Computed values

Calculations on a (110)-oriented surface of Sc3CoCu2 (space group P4/mmm, #123) (8.9 Å film) with r2SCAN+rVV10 yield a density of electronic states g(E) within roughly 0.2 eV on either side of the Fermi level of 0.733 states/eV per atom, a spin polarization P close to the Fermi level of 2.22 % and a largest local spin magnetic moment μ_spin of 1.390 μB.
Calculations on a (101)-oriented surface of Nb3Pd2 (space group I4/mmm, #139) (8.3 Å film) with DFT-HSE06 yield a density of electronic states g(E) within roughly 0.2 eV on either side of the Fermi level of 0.670 states/eV per atom.
With TM, we obtain for a (110)-oriented surface of LaCoPdP2 (space group P4/nmm, #129) (8.2 Å film) a density of electronic states g(E) within roughly 0.2 eV on either side of the Fermi level of 0.644 states/eV per atom.
Calculations on CrWCN (space group P3m1, #156) with DFT-r2SCAN yield a density of electronic states g(E) within roughly 0.2 eV on either side of the Fermi level of 0.523 states/eV per atom and an average v_F of 3.504 10⁵ m/s.
With DFT-r2SCAN, we obtain for a (010) film of TaW2Mo (about 11 Å thick (on the ordered crystal's own axes), with Ti for the outermost Mo) a density of electronic states g(E) within roughly 0.2 eV on either side of the Fermi level of 0.730 states/eV per atom.
With v2-sregTM, we obtain for Ti6O (space group Cmmm) a density of electronic states g(E) within roughly 0.2 eV on either side of the Fermi level of 0.754 states/eV per atom.
Calculations on PdCu2Sn4 (space group R-3m, #166) with DFT-PBEsol yield a density of electronic states g(E) within roughly 0.2 eV on either side of the Fermi level of 0.368 states/eV per atom.
With DFT-HSE06, we obtain for a (111)-oriented surface of Co6BSn2 (space group Fm-3m, #225) (12.9 Å film) a density of electronic states g(E) within roughly 0.2 eV on either side of the Fermi level of 0.168 states/eV per atom, a spin polarization P close to the Fermi level of 36.93 % and a largest local spin magnetic moment μ_spin of 1.918 μB.
Calculations on a (001)-oriented surface of V4SbSe8 (space group F-43m, #216) (15.3 Å film) with DFT-PBEsol yield a density of electronic states g(E) within roughly 0.2 eV on either side of the Fermi level of 0.539 states/eV per atom, a spin polarization P close to the Fermi level of -28.70 % and a largest local spin magnetic moment μ_spin of 1.009 μB.
Calculations on a (10-11)-oriented surface of La2PtAl6Si4 (space group R-3m, #166) (3.6 Å film) with DFT-PBEsol (remark: doubtful) yield a density of electronic states g(E) within roughly 0.2 eV on either side of the Fermi level of 0.601 states/eV per atom.
Calculations on YbHg (space group Pm-3m, #221) with DFT-HSE06 (remark: doubtful) yield a density of electronic states g(E) within roughly 0.2 eV on either side of the Fermi level of 0.468 states/eV per atom and an average v_F of 8.335 10⁵ m/s.
With DFT (LDA), we obtain for a (10-11) slab of MgZr2 (about 14 Å thick) a density of electronic states g(E) within roughly 0.2 eV on either side of the Fermi level of 0.919 states/eV per atom.
Calculations on NbMo3 (space group Fm-3m) with DFT-HSE06 yield a density of electronic states g(E) within roughly 0.2 eV on either side of the Fermi level of 0.439 states/eV per atom and an average v_F of 8.179 10⁵ m/s.
With HISS, we obtain for PuIn (space group P4/mmm) a density of electronic states g(E) within roughly 0.2 eV on either side of the Fermi level of 0.454 states/eV per atom, a spin polarization P close to the Fermi level of 39.15 % and a largest local spin magnetic moment μ_spin of 5.154 μB.
Calculations on a (10-10) slab of YZn2Ga (about 7 Å thick (on the ordered crystal's own axes)) with DFT-r2SCAN (remark: doubtful) yield a density of electronic states g(E) within roughly 0.2 eV on either side of the Fermi level of 0.444 states/eV per atom.
Calculations on the (110) surface of CsCl-type LaAg (space group Pm-3m) (15.9 Å film) with WC yield a density of electronic states g(E) within roughly 0.2 eV on either side of the Fermi level of 1.177 states/eV per atom.
With DFT-HSE06, we obtain for a sheet of CoPtSe4 (space group P2/m) (3 layers) a density of electronic states g(E) within roughly 0.2 eV on either side of the Fermi level of 0.302 states/eV per atom.
Calculations on the (110) surface of Y2PtAg (space group P4/mmm) (7.4 Å film) with r2SCAN+SOC (remark: doubtful) yield a density of electronic states g(E) within roughly 0.2 eV on either side of the Fermi level of 0.654 states/eV per atom.
Calculations on a (010)-oriented surface of Y6GeTe3Se2 (space group C2/m, #12) (6.2 Å film) with DFT-r2SCAN yield a density of electronic states g(E) within roughly 0.2 eV on either side of the Fermi level of 0.466 states/eV per atom.
Calculations on a (001)-oriented surface of AgCuAl (space group P2_1/m, #11) (8.2 Å film) with SOGGA yield a density of electronic states g(E) within roughly 0.2 eV on either side of the Fermi level of 0.286 states/eV per atom.
With r2SCAN+D3(BJ)-ATM+SOC, we obtain for a (001)-oriented surface of Pt4In (space group Imma, #74) (13.9 Å film) a density of electronic states g(E) within roughly 0.2 eV on either side of the Fermi level of 0.753 states/eV per atom.
Calculations on a (100)-oriented surface of YCo2Ga2 (space group I4/mmm, #139) (8.0 Å film) with DFT (LDA) yield a density of electronic states g(E) within roughly 0.2 eV on either side of the Fermi level of 1.134 states/eV per atom.
Calculations on a sheet of Fe2Ga2S5 (space group P63/mmc) (1 layer) with DFT (LDA) (remark: not the ground state; doubtful: the cells may differ in a second way, such as a distortion that only some of them made, so their differences needn't come from the stated change) yield a density of electronic states g(E) within roughly 0.2 eV on either side of the Fermi level of 0.844 states/eV per atom.
Calculations on a (11-20) slab of MgIr2Zn6 (about 7 Å thick ({10-10} on the underlying hexagonal axes), with Ag for the outermost Zn) with DFT-HSE06 yield a density of electronic states g(E) within roughly 0.2 eV on either side of the Fermi level of 0.335 states/eV per atom.
With DFT-r2SCAN, we obtain for a (110)-oriented surface of MgZrPdZn (space group F-43m, #216) (9.2 Å film) a density of electronic states g(E) within roughly 0.2 eV on either side of the Fermi level of 0.613 states/eV per atom.
With DFT-r2SCAN, we obtain for a (11-20)-oriented surface of Ru2IrCo (space group P-6m2, #187) (5.3 Å film) a density of electronic states g(E) within roughly 0.2 eV on either side of the Fermi level of 1.161 states/eV per atom, a spin polarization P close to the Fermi level of 9.06 % and a largest local spin magnetic moment μ_spin of 2.143 μB.
Calculations on a (110)-oriented surface of Ti5Mo (space group P-1, #2) (10.5 Å film) with DFT-r2SCAN yield a density of electronic states g(E) within roughly 0.2 eV on either side of the Fermi level of 1.389 states/eV per atom.
With DFT-HSE06, we obtain for a (11-20)-oriented surface of Y3AsS2 (space group P-3m1, #164) (9.8 Å film) a density of electronic states g(E) within roughly 0.2 eV on either side of the Fermi level of 0.480 states/eV per atom.
With DFT-PBEsol, we obtain for the (100) surface of Ta4Cr (space group I4/m) (7.2 Å film) a density of electronic states g(E) within roughly 0.2 eV on either side of the Fermi level of 1.159 states/eV per atom.
Calculations on Ti2TaGe (space group P4/mmm, #123) with DFT-HSE06 yield a density of electronic states g(E) within roughly 0.2 eV on either side of the Fermi level of 0.531 states/eV per atom and an average v_F of 3.879 10⁵ m/s.
With HSEsol, we obtain for a (0001)-oriented surface of tricopper silicide (space group P6_3/mmc, #194) (10.2 Å film) a density of electronic states g(E) within roughly 0.2 eV on either side of the Fermi level of 0.302 states/eV per atom.
Calculations on HfZr3NbN5 (space group I4mm, #107) with DFT-HSE06 (remark: doubtful) yield a density of electronic states g(E) within roughly 0.2 eV on either side of the Fermi level of 0.291 states/eV per atom.